1. LaPtBi₂ (P4/nmm, no. 129): HSE formation energy -0.9 eV/atom
2. ScInN2 (Pmmn), -3% uniaxial strain along [001]: HSE calculated band gap 3.0 eV
3. Y₂LuF₃Br₆ (C2/m, no. 12): r²SCAN+rVV10 volume 28 Å³/atom
4. Cd₄HgSeTe₄ (I4̄m2, no. 119): r²SCAN+rVV10+SOC formation energy -0.5 eV/atom
5. mercury(II) telluride (HgTe) (F4̄3m, no. 216), biaxially strained by +1% in the (110) plane: r²SCAN+D3(BJ)+SOC energy relative to the unstrained cell 1.421 meV/atom, mean in-plane stress, positive in tension 0.669 GPa
6. CsRbScInO₄ (P2/m, no. 10): mTASK mean electron effective mass 0.43 m_e
7. NiCuTe (F4̄3m, no. 216), biaxially strained by -2% in the (001) plane: PET-OMat-S (machine-learned potential) (remark: without LO-TO splitting) highest zone-center phonon frequency 216 cm-1
8. LaYO₂H₂ (P4̄m2, no. 115): GGA-PBEsol (remark: without LO-TO splitting) highest zone-center phonon frequency 1123 cm-1